## tetragonal Al3CuRu2 (space group P4/mmm)
DFT (PBEsol) results
elastic constant C33: 316.3 GPa
elastic constant C44: 106.8 GPa
Hill-averaged Poisson ratio: 0.261
longitudinal wave velocity of the polycrystalline aggregate: 6.600 km/s
S-wave velocity of the polycrystalline material: 3.752 km/s
Debye temperature ΘD from the average sound velocity: 526.5 K

## tetragonal Ga3NiSr (space group I4mm)
DFT (PBEsol) results
elastic constant C33: 117.3 GPa
elastic constant C44: 41.73 GPa
Hill-averaged Poisson ratio: 0.287

## RbYTl2I6 (space group R3)
DFT (PBEsol) results
elastic constant C33: 11.50 GPa
elastic constant C44: 4.29 GPa
maximum phonon frequency at Γ (simulation cell): 154.5 cm-1
Hill-averaged Poisson ratio: 0.404
longitudinal wave velocity of the polycrystalline aggregate: 1.771 km/s
S-wave velocity of the polycrystalline material: 0.711 km/s

## trigonal MoW2SiC4 (space group P3m1)
DFT (PBEsol) results
elastic constant C33: 463.3 GPa
elastic constant C44: 35.55 GPa
Hill-averaged Poisson ratio: 0.390
longitudinal wave velocity of the polycrystalline aggregate: 5.873 km/s
S-wave velocity of the polycrystalline material: 2.497 km/s
Debye temperature ΘD from the average sound velocity: 367.5 K

## tetragonal Fe4HfGe6 (space group I-42m)
DFT (PBEsol) results
elastic constant C33: 296.6 GPa
elastic constant C44: 101.8 GPa
Hill-averaged Poisson ratio: 0.251
longitudinal wave velocity of the polycrystalline aggregate: 5.869 km/s
S-wave velocity of the polycrystalline material: 3.383 km/s
Debye temperature ΘD from the average sound velocity: 460.0 K

## rhombohedral SiSbTe3 (space group R-3)
rVV10 results
elastic constant C33: 30.54 GPa
elastic constant C44: 12.27 GPa
Hill-averaged Poisson ratio: 0.279

## hexagonal Li3NaB4C4 (space group P-6m2)
GAM results
elastic constant C33: 200.7 GPa
elastic constant C44: 32.69 GPa
maximum phonon frequency at Γ (simulation cell): 1165 cm-1
mixing energy relative to NaBC and LiBC in the P-6m2 structure: 30.87 meV per atom
Hill-averaged Poisson ratio: 0.198

## rhombohedral Nb3TaTi3C7 (space group R3m)
DFT (PBEsol) results
elastic constant C33: 541.1 GPa
elastic constant C44: 233.9 GPa
Hill-averaged Poisson ratio: 0.208

## rhombohedral Cu5Rh (space group R32)
DFT (PBEsol) results
elastic constant C33: 309.8 GPa
elastic constant C44: 46.03 GPa
Hill-averaged Poisson ratio: 0.356
longitudinal wave velocity of the polycrystalline aggregate: 5.169 km/s
S-wave velocity of the polycrystalline material: 2.446 km/s
Debye temperature ΘD from the average sound velocity: 359.8 K

## tetragonal Al5Rh4Ir (space group P4/mmm)
DFT (PBEsol) results
elastic constant C33: 341.1 GPa
elastic constant C44: 121.7 GPa
Hill-averaged Poisson ratio: 0.285
longitudinal wave velocity of the polycrystalline aggregate: 6.269 km/s
S-wave velocity of the polycrystalline material: 3.435 km/s
Debye temperature ΘD from the average sound velocity: 482.9 K

## tetragonal ZnPd4Ti4 (space group I4/mmm)
DFT (PBEsol) results
elastic constant C33: 197.4 GPa
elastic constant C44: 54.92 GPa
Hill-averaged Poisson ratio: 0.364
longitudinal wave velocity of the polycrystalline aggregate: 5.229 km/s
S-wave velocity of the polycrystalline material: 2.415 km/s
Debye temperature ΘD from the average sound velocity: 328.9 K

## Sn2Si5C (space group I-4)
r2SCAN meta-GGA results
elastic constant C33: 150.9 GPa
elastic constant C44: 81.80 GPa
Hill-averaged Poisson ratio: 0.221
longitudinal wave velocity of the polycrystalline aggregate: 6.688 km/s
S-wave velocity of the polycrystalline material: 4.000 km/s
Debye temperature ΘD from the average sound velocity: 486.7 K

## tetragonal RhTa5 (space group P4/mmm)
DFT (PBEsol) results
elastic constant C33: 308.3 GPa
elastic constant C44: 80.12 GPa
Hill-averaged Poisson ratio: 0.366
longitudinal wave velocity of the polycrystalline aggregate: 4.367 km/s
S-wave velocity of the polycrystalline material: 2.009 km/s
Debye temperature ΘD from the average sound velocity: 262.5 K

## hexagonal GaNb4C3 (space group P6_3/mmc)
HSE06 hybrid DFT results
elastic constant C33: 370.9 GPa
elastic constant C44: 175.7 GPa
Hill-averaged Poisson ratio: 0.230

## tetragonal RhLaPF (space group P4/nmm)
DFT (PBEsol) results
elastic constant C33: 191.2 GPa
elastic constant C44: 77.35 GPa
Hill-averaged Poisson ratio: 0.267
longitudinal wave velocity of the polycrystalline aggregate: 5.647 km/s
S-wave velocity of the polycrystalline material: 3.183 km/s
Debye temperature ΘD from the average sound velocity: 414.7 K

## tetragonal Sn2YCa (space group P4/mmm)
BLYP results
elastic constant C33: 84.53 GPa
elastic constant C44: 13.65 GPa
Hill-averaged Poisson ratio: 0.342